formula; symmetry; case; functional; remark; result
amorphous In-Ga-Zn-O (In:Ga:Zn = 1:1:4); -; "In atom (with a share of the trapped electrons; neighbours O at 2.06, 2.09 and 2.13 Å; nearest metal Zn at 2.76 Å; 1.78 Å from the defect) at an O vacancy (charge 0; the missing O was bonded to 1 In and 2 Zn; nearest metals Zn at 1.6 Å, Zn at 1.7 Å, In at 1.8 Å, Zn at 2.8 Å and In at 3.0 Å)"; LAK ΔSCF on r²SCAN geometries; "not checked against measurements; a learned potential made the glass"; In 3d core-level binding energy shift relative to the In average in the defect-free film -0.60 eV
reaction AlH2(iPr-amd)* → AlH(iPr-amd)* + H* on Al/Cu-terminated θ-CuAl2(101); -; iPr-amd: N,N'-diisopropylacetamidinate; harmonic transition-state theory on rev-vdW-DF2; this method missed its lab check on barriers; "lg(k_fwd/s⁻¹) at 200 °C 11.0; lg(k_fwd/s⁻¹) at 300 °C 11.5; lg(k_fwd/s⁻¹) at 400 °C 11.8; log10 of the reverse rate constant in s⁻¹ at 300 °C, per site at unit coverages 7.7; log10 γ at 300 °C, γ = reaction probability per gas-surface collision 0.0"
TiN; Fm3̄m, #225; random distribution of W on the Ti sublattice, 2.9 per 100 lattice sites, or 6% of the Ti sites, atoms at rest, averaged over directions; LDA + Kubo-Greenwood on PBEsol geometries; -; "residual electrical resistivity 10.4 μΩ cm; ratio of residual resistivity ρ0 to defect content 3.6 μΩ cm per % of sites"
diffusion of the Si vacancy along the coincidence interface of tetragonal WSi2(110) with N-terminated TiN(111); -; matched at 4:9 surface cells, rotated by 0.2°, TiN strained by 1.2% and 0.4%; DFT (r2SCAN); "this method missed its lab check; an idealized interface"; segregation energy referenced to the identical defect in bulk WSi₂ (negative values favor segregation) -0.80 eV
aqueous-phase Si-O bond-breaking reaction between the HF₂⁻ anion and Si(OH)₃-OH; -; 4 further explicit waters, etchant at 1 mol/L, associative path; ωB97M-V/SMD//B3LYP-D4; "this method missed its lab check; in ωB97M-V/SMD it lies below a neighboring minimum, so is no barrier from that side"; G_rel of the 2nd TS (H transfer, 25 °C, reference: reactants at infinite separation) 28.5 kJ mol⁻¹
HfO2; Pca21; Al on Hf's site next to Y on Hf's site, charge -1, spin 1/2, about C1 symmetry, nucleus: Hf with 7 O at 2.02 to 2.29 Å, 2.29 Å from the atom with the most spin; DD-PBE0 on HSE06 geometries; "this charge is never the stable one; the electron may be partly the host's own; the isotropic part lacks core polarization"; "¹⁷⁷Hf isotropic hyperfine parameter a_iso -9.12 MHz; ¹⁷⁷Hf anisotropic hyperfine parameter b (A∥ = a + 2b) -0.26 MHz"
alpha-cristobalite SiO₂ (101) surface, single silanol coverage 4.9 /nm²; -; "reaction O-AlMeCl* + OH → O-AlCl(OH)* + Me (ligand's substitution by a radical; following O-H* + AlMe2Cl → O-AlMeCl* + CH4; the grafted Al is bonded to one O and one OH of the surface), 1.63 nm² cell"; RPBE//r²SCAN+rVV10; "not checked against measurements; a barrierless path may exist; the saddle may be that of another motion; the surface has already gained unpaired spins"; surface reaction barrier from the adsorbed reactant, E_act 0.32 eV
amorphous In-Ga-Zn-O (In:Ga:Zn = 1:3:2); -; "O atom (bonded to 2 In, 1 Ga and 1 Zn; 4.00 Å from the defect) at interstitial H (charge -1; as a hydroxyl; nearest metals Ga at 2.4 Å, Ga at 2.7 Å, Ga at 2.7 Å, Zn at 2.7 Å and Zn at 2.7 Å)"; LAK on r²SCAN geometries; "such values missed their lab check; a learned potential made the glass; metals trap two of the electrons, and in HSE06 such forms are almost never as stable as charge +1; includes a lasting rearrangement of the glass"; ¹⁷O quadrupole coupling constant (C_Q) -2.77 MHz
gaseous PdOF; -; name: fluorooxopalladium; binary-encounter-Bethe (BEB) theory on G0W0 levels//ωB97X-D3(BJ); not checked against measurements; "maximum total ionisation cross section by electron impact 8.10 Å²; electron kinetic energy at the ionisation cross-section peak (E_peak) 99 eV"
gaseous GeF4(PH3); -; name: tetrafluoro(phosphine)germanium; binary-encounter-Bethe (BEB) theory on G0W0 levels//ωB97X-D3(BJ); not checked against measurements; "k_ion (Maxwellian electrons, kBT = 2 eV) 6e-17 m³/s; k_ion (Maxwellian electrons, kBT = 3 eV) 8e-16 m³/s; k_ion (Maxwellian electrons, kBT = 5 eV) 7.9e-15 m³/s; k_ion (Maxwellian electrons, kBT = 10 eV) 5.6e-14 m³/s"
interstitial O in amorphous In-Zn-O with an In/Zn atomic ratio of 2/1; -; at a site where it rests at charge 0 as a peroxide ion, with O bonded to In at 2.26 Å, In at 2.31 Å, In at 2.34 Å, and O bonded to In at 2.22 Å, In at 2.33 Å, Zn at 2.47 Å; DD-PBE0; "a learned potential made the glass; not checked against measurements, and a related check on crystals missed; a single hole may be bound too weakly; one site in one model; includes a lasting rearrangement of the glass"; transition level ε(0/1−) measured down from the CBM 0.59 eV
the intermediate in the aqueous cleavage of the Al-P bond of AlCl2(H2O)-PH2 (a cluster model of AlP) by acid hydrolysis with H3O⁺; -; "3 further explicit waters, etchant at 1 mol/L, hydrolysis; at this point: with the bond whole and no new group other than water on the metal"; ωB97M-V/SMD//B3LYP-D4; -; "Al-P Wiberg bond order (bond to the leaving group) 0.48; IAO charge on the central Al atom 1.10 e; net atomic charge of the leaving P from IAO population analysis 0.24 e"